Formula; Case; Theory; Remark; Result
bare (110) face of RuAl; C atom (bonded to 2 O and C, and to Ru of the surface) of intact adsorbed CF3COOH, coverage 1.00 × 10¹⁴ cm⁻²; RPBE ΔSCF on r2SCAN+rVV10 geometries; not checked against measurements; C 1s core-level shift relative to C bonded to 2 O and one C in gas-phase CF3COOH after adding the work function of the adsorbate-free surface -4.53 eV
clean (010) face of orthorhombic NiSi (Pnma, shortest axis b); "C atom (bonded to 3 H and Pt; C-Pt 2.11 Å) of intact adsorbed Pt(MeCp)Me3, coverage 0.89 × 10¹⁴ cm⁻²"; PBEsol ΔSCF on r2SCAN+rVV10 geometries; "not checked against measurements; the thin slab distorts; the surface is metastable, as it has a lower form; partly dissociated, with a bond stretched by over 18%; at best metastable, as a reacted form is lower; a charge-transfer final state, so the main line may lie higher"; C 1s photoemission binding-energy shift ΔE_b from the C site bonded to 3 H and Pt in the gas-phase MeCpPtMe3 precursor, corrected by adding the surface's pre-adsorption work function -1.42 eV